Calculations on fluorine on the carbon sublattice at the C core of a vacancy-type Frank partial in silicon carbide in P6$_3$mc (4H polytype, Burgers vector 1/4[0001], line along ⟨11-20⟩, fault plane (0001), lowest core structure found, one defect per 12.3 Å of line) with r2SCAN (remark: this method missed its lab check in Si) yield a defect–dislocation binding energy at E$_F$ = E$_V$ + 0.57 eV, positive for attraction of 3.91 eV and a defect–dislocation binding energy at E$_F$ = E$_V$ + 1.74 eV, positive for attraction of 4.75 eV.
Calculations on Bi on Si's site at the perfect 60° dislocation in Si in Fd-3m (Burgers vector 1/2⟨110⟩, line along ⟨110⟩, glide plane (111), core structure: glide set, with a 5/7 ring and its core atoms paired along the line, one defect per 15.4 Å of line) with r2SCAN (remark: this method missed its lab check; the clean dislocation would itself be charged) yield a binding energy to the dislocation in charge state +1 (positive = attractive) of 0.80 eV.
Calculations on Ni on In's site at the In core of the 30° Shockley partial in InP in F-43m (Burgers vector 1/6⟨112⟩, line along ⟨110⟩, glide plane (111), core structure: glide set, with its core atoms paired along the line, one defect per 16.7 Å of line) with HSE06 on r2SCAN geometries (remark: the same calculation in r2SCAN missed its lab check in Si) yield a defect–dislocation binding energy at E$_F$ = E$_V$ + 0.83 eV, positive for attraction of 0.80 eV and a defect–dislocation binding energy at E$_F$ = E$_V$ + 1.33 eV, positive for attraction of 0.27 eV.